Computed values

With r²SCAN, we obtain for Mg3Pt6Ga2Pb in I4/mmm an average volume per atom of 16.8 Å³/atom. With r²SCAN, we obtain for B2 VRu a heat of formation of -0.31 eV per atom. With r²SCAN+rVV10, we obtain for K2Ag8MnAl5F28 in P2 an average volume per atom of 12.7 Å³/atom. Calculations on Mg2Cr3N5 in P63/mmc with r²SCAN yield a bulk modulus B of 224 GPa.